When H2Li3Pd in P4/mmm is calculated with r²SCAN, the mass per unit volume is 3.09 g cm⁻³, the formation energy with respect to competing phases is 123 meV/atom, the cohesive energy is 2.58 eV per atom and the electronic DOS g(EF) is 0.16 per eV per atom.
When AlAu2Zn in P4mm is calculated with r2SCAN, intrinsic part, bands filled at 300 K, the r2SCAN spin Hall conductivity with spin polarization parallel to the spin current is 135 ħ/e S/cm and the spin-Hall conductivity (SHC) at the r²SCAN level is 67 ħ/e S/cm.